francium silver thorium sulfide FrAgThS3 [No. 63] / r2SCAN + SOC / bandgap (r2SCAN, SOC included): 2.79 eV